DFT results

Crystal; Space group; Functional; Remark; Result
Rb2SiTeSeS; C2/m; r2SCAN+rVV10; -; m_e* 1.00 m0
CaNi2As2; I4/mmm; r2SCAN; -; "nearest-neighbour Ni–As distance 2.34 Å; nearest-neighbour Ca–As distance 3.15 Å"
Sn5Te7; C2/m; r2SCAN+rVV10; -; "avg. Bader vol. (Sn) 24.3 Å³; avg. Bader vol. (Te) 38.3 Å³"
CuZn3O(PO4)2; C2/m; r2SCAN; elastically unstable; theoretical density 4.66 g/cm3
ZnSc6Se5; C2/m; r2SCAN; -; "occupation n_3d per Zn atom 9.9; centre of gravity of the occupied Zn 3d states with respect to the Fermi energy -7.38 eV; occupation n_3d per Sc atom 2.0; centre of gravity of the occupied Sc 3d states with respect to the Fermi energy -2.79 eV; occupation n_4p per Se atom 4.8; centre of gravity of the occupied Se 4p states with respect to the Fermi energy -4.99 eV"
V2FeRh3; Cmmm; r2SCAN; -; "V magnetic moment -1.25 μ_B; Fe magnetic moment 2.99 μ_B"
Na2MgThS4; P2/m; r2SCAN; -; "mean Bader charge on sodium atoms 0.86 e; mean Bader charge on magnesium atoms 1.71 e; mean Bader charge on thorium atoms 2.36 e; mean Bader charge on sulfur atoms -1.45 e"
La11Ag4Al9; Cmmm; r2SCAN; -; "5d-projected local density of states at the Fermi level per eV per lanthanum atom 0.73; 4f-projected local density of states at the Fermi level per eV per lanthanum atom 0.092; 4d-projected local density of states at the Fermi level per eV per silver atom 0.048; 3p-projected local density of states at the Fermi level per eV per aluminum atom 0.33"
Li3CoMnO5; C2/m; r2SCAN+U; -; E_f -1.98 eV atom⁻¹
LaMg2GaN; Cmcm; r2SCAN; -; "interband imaginary permittivity ε″ at 3 eV 12; interband imaginary permittivity ε″ at 5 eV 6.6"
Hf2Nb2Al3; P6/mmm; r2SCAN; -; "reflectance at 450 nm 56 %; reflectance at 550 nm 63 %; reflectance at 633 nm 62 %; reflectance at 650 nm 62 %"
HfZr2N; Cmc2_1; r2SCAN; -; "bare plasma frequency ω_pl 2.54 eV; Fermi velocity v_F (rms) 2.71 ×10⁵ m/s; λ × ρ_0 22.6 ×10⁻¹⁶ Ω m²; min. plasma freq. 1.60 eV; largest principal plasma frequency 3.25 eV; ρ_0λ along the best axis 16.3 ×10⁻¹⁶ Ω m²"
Ag4Au; C2/m; r2SCAN; -; E_f -0.04 eV atom⁻¹
HfNi5P2; Immm; r2SCAN; metallic, and in good metals electrons carry most of the heat; "ratio of bulk modulus to shear modulus 2.48; compressional wave velocity 5.93 km s⁻¹; shear-wave speed c_s 3.04 km s⁻¹; mean sound velocity v_m 3.40 km s⁻¹; Debye temperature 442 K; κ_ph,min 1.3 W/(m K)"
AgCuF3; P2_1/c; r2SCAN+U; -; net magnetic moment μ 0.00 μB/atom
FePt2; C2/m; r2SCAN; -; Fe magnetic moment 3.32 μ_B